Computed values

We ran ωB97M-V//PBE0-D3(BJ) on the gas-phase reaction AlH2(SiH3) → AlH + SiH4 (remark: not checked against measurements) and found that its Gibbs free energy change of the reaction at 700 K and 1 bar is 35 kJ/mol.